First-principles data

monoclinic Al₂Ge₂O₇ (C2/c) was studied in PBEsol, where its electron band mass equals 0.38 mₑ.
A neutral vacancy on the germanium sublattice (next to 1 Si and 3 Sn) in trigonal ordered Sn₀.₂₅Si₀.₂₅Ge₀.₅ (P3m1) (32 atoms/cell) was studied in PBEsol+D3(BJ), where its DOS near EF (about ±0.4 eV) equals 0.234 states/eV per atom.
orthorhombic FrHO (Cmc2₁) was studied in vdW-DF-cx, where its computed largest gap near EF equals 3.139 eV and its computed energy gap between occupied and unoccupied states equals 3.139 eV.
cubic Cr₂AuSe₄ (Fd-3m) was studied in vdW-DF-C09 (remark: doubtful: it includes the strain energy of another functional's geometry), where its ΔHf equals -0.3 eV atom⁻¹.
Within r²SCAN, a (010)-oriented monoclinic Sc₆Sb₅Se surface (C2/m) (film thickness 18.3 Å) is found to have a γ_surf of 1.1 J m⁻².
Within r²SCAN+SOC, platinum at the palladium position (site 3 of 3) in tetragonal La₂Pd₄InSi₃ (P-4m2) (on 1 of 16 sublattice sites) is found to have a DOS near EF (about ±0.4 eV) of 0.526 states/eV per atom.
hexagonal GdH₃ (P-3c1) was studied in PBEsol+U, where its DOS near EF (about ±0.4 eV) equals 0.017 states/eV per atom and its largest on-site spin moment equals 6.861 μB.
Mg4ZnSSe4 (P1) was studied in PBEsol, where its crystal density equals 3.444 g/cm3, its mean nearest-neighbor separation equals 2.454 Å, its unit-cell edge length a equals 5.822 Å, its b-axis length equals 7.106 Å, its c-axis lattice parameter equals 7.129 Å and its mean interatomic distance between zinc and its 4 nearest neighbouring atoms equals 2.428 Å.